DFT results

Within r2SCAN with a full core hole, an O atom (neighbours Ga at 1.84 Å (which has 3 O), In at 2.12 Å (5 O), In at 2.13 Å (6 O); 2.94 Å from the defect) at an O vacancy (charge 0; the missing O was bonded to 2 Ga and 1 Zn; nearest metals Zn at 1.3 Å, Ga at 1.6 Å, Ga at 1.7 Å, Ga at 3.5 Å and In at 3.8 Å) in amorphous InGaZnO4 of low density (4.75 g/cm³) (1 eV broadening, energy scale calibrated to ZnO's measured peak) (remark: not checked against measurements; a learned potential made the glass) is found to have an O K-edge absorption intensity at the top of peak 1 of 3 (as a cross section) of 0.90 Mb, a σ_abs at O K-edge peak 2 of 3 of 0.92 Mb and an O K-edge XANES peak cross-section (peak 3 of 3) of 0.73 Mb.